formula; space group; system; functional; theoretical energy band gap [eV]
SrZrO3; C2/c; (010) surface, 10.0 Å film; DFT (PBEsol); 3.0
Ga₂TiF₈; C2/m; (010) surface, t_film = 10.3 Å; HISS+SOC; 2.9
MoVTaC₂; R3m; (112̄0) surface, t_film = 6.0 Å; HISS+SOC; 0.0
AgAuPdCa; I4̄m2; -; HISS; 0.0